tantalum digermanide in P3212, neutral hydrogen interstitial, 27-atom cell, Ge-rich growth conditions
functional: DFT (PBEsol)
energy of formation: 0.8 eV

VFeCoSi in F-43m, neutral Co-on-V antisite, 32-atom cell, from the pure elements
functional: PET-OMat-S (machine-learned potential)
energy of formation: 0.9 eV

Ba2CuHgS4 in P4/mmm, neutral Hg vacancy, 32-atom cell, from the pure elements
functional: DFT (PBEsol)
energy of formation: 1.3 eV

HfZr3S2Se6 in Pm, neutral Se vacancy (site 2 of 6), 24-atom cell, from the pure elements
functional: DFT (PBEsol)
remark: doubtful: it includes the strain energy of another functional's geometry
energy of formation: 3.4 eV

CSi7 in Amm2, neutral silicon on the carbon site, 32-atom cell, Si-rich growth conditions
functional: DFT (PBEsol)
energy of formation: -0.1 eV

GeAsSe, neutral germanium vacancy defect (site 1 of 2) in a sheet, supercell size: 24 atoms, reference: pure elements
functional: PET-OMat-S (machine-learned potential)
energy of formation: 2.1 eV

GaAl2N3 in Cm, neutral Al-on-Ga antisite (site 1 of 2), 36-atom cell, from the pure elements
functional: DFT-LDA
remark: doubtful: it includes the strain energy of another functional's geometry
energy of formation: -1.9 eV

A-type lanthanum(III) oxide, neutral lanthanum vacancy defect, 30-atom cell, O-rich growth conditions
functional: DFT (PBEsol)
energy of formation: 4.0 eV

CoPt2Cu in Pmmm, neutral platinum vacancy defect, supercell size: 32 atoms, reference: pure elements
functional: MACE-MPA-0 (machine-learned potential)
energy of formation: 1.8 eV

ordered In0.5Al0.5N in I-42d, neutral nitrogen vacancy defect, supercell size: 32 atoms, reference: pure elements
functional: r2SCAN+D4
remark: doubtful: it includes the strain energy of another functional's geometry
energy of formation: 3.7 eV

RhCu3Al8 in C2, neutral copper vacancy defect (next to 8 Al and 2 Cu), supercell size: 36 atoms, reference: pure elements
functional: PET-OMat-S (machine-learned potential)
energy of formation: 0.8 eV

KYOS in Pmm2, neutral oxygen vacancy defect, supercell size: 32 atoms, reference: pure elements
functional: DFT (PBEsol)
energy of formation: 6.1 eV

ordered W0.5Mo0.5Te2 in P21/m, neutral tungsten vacancy defect, supercell size: 24 atoms, reference: pure elements
functional: optB88-vdW
remark: doubtful: it includes the strain energy of another functional's geometry
energy of formation: 1.3 eV

Co2NiSi6 in I4/mmm, neutral Si-on-Co antisite, 45-atom cell, from the pure elements
functional: PBE+rVV10L
remark: doubtful: it includes the strain energy of another functional's geometry
energy of formation: 2.9 eV

B2NP in Cm, neutral boron vacancy defect (site 2 of 6), supercell size: 24 atoms, reference: pure elements
functional: DFT (PBEsol)
energy of formation: 1.9 eV

ordered CdS0.5Se0.5 in P-4m2, neutral sulfur vacancy defect, +3% biaxial (001) strain, 32-atom supercell, elemental reference states
functional: PET-OMat-S (machine-learned potential)
energy of formation: 2.7 eV

2H-tungsten diselenide, neutral tungsten vacancy defect, Se-rich chemical potentials, 24 atoms per supercell, biaxial ε∥ = +0.8% in (0001)
functional: SevenNet-l3i5+D3(BJ) (machine-learned potential)
energy of formation: 1.3 eV

ordered In0.5Ga0.5N in P3m1, neutral nitrogen vacancy defect (next to 1 Ga and 3 In), supercell size: 32 atoms, reference: pure elements
functional: DFT (PBEsol)
energy of formation: 1.6 eV

silver orthoarsenate in P-43n, neutral xenon interstitial, supercell size: 32 atoms, reference: pure elements
functional: MACE-MPA-0 (machine-learned potential)
energy of formation: 3.1 eV

TaNbW2Se8 in P-6m2, neutral selenium vacancy defect (site 4 of 4), supercell size: 36 atoms, reference: pure elements
functional: PBE+D3(BJ)
energy of formation: 3.1 eV

NbPt2Si3 in Pmc21, neutral Si vacancy (next to 1 Nb, 5 Pt and 2 Si), 24-atom cell, from the pure elements
functional: DFT (PBEsol)
energy of formation: 3.1 eV

ordered In0.5Ga0.5As in P3m1, neutral arsenic vacancy defect (site 3 of 6), supercell size: 48 atoms, reference: pure elements
functional: DFT (PBEsol)
energy of formation: 2.5 eV

ordered Ge0.875Si0.125 in P3m1, neutral germanium vacancy defect (site 1 of 7), 32-atom cell, Si-rich growth conditions
functional: RPBE
energy of formation: 2.3 eV

GaAlAsSb in R3m, neutral Al-on-As antisite, 28-atom cell, from the pure elements
functional: MACE-MPA-0 (machine-learned potential)
energy of formation: 2.0 eV